NaICl₂ (space group R3̄m) by HSE03 -> calculated energy band gap 3.2 eV
KRb₃Ge₂As₄ (space group Cm) by GW (G0W0 from r2SCAN) -> calculated energy band gap 1.9 eV
Co4ZrTaSi4 (space group Cmmm), -0.8% biaxial strain in the (001) plane by r2SCAN -> calculated energy band gap 0.0 eV
In₃AlN₄ (space group Pm) by r2SCAN+SOC -> calculated energy band gap 0.7 eV